MACE-MPA-0 (machine-learned potential) run on NiRuSi4 in No. 123 (remark: doubtful: it relaxed to a cell whose proportions differ from the given one's by over 8%) finished: lowest Γ-point phonon frequency excluding acoustic modes (imaginary reported as negative) = 93.10 1/cm
GGA-PBE run on Ge3N4 in I-43d, S substituting for N, 1 in 16 finished: theoretical largest E_g near the Fermi energy = 1.129 eV, theoretical ε(lowest unoccupied) − ε(highest occupied) = 0.000 eV
r²SCAN run on antifluorite SnMg2(111) surface, 3.9 Å thick finished: electron affinity (EA) = 3.10 eV
PET-MAD-S 1.6 (machine-learned potential) run on C49 TiSi2 in Cmcm, (001) surface, 8.9 Å film finished: E_surf = 1.88 J m⁻²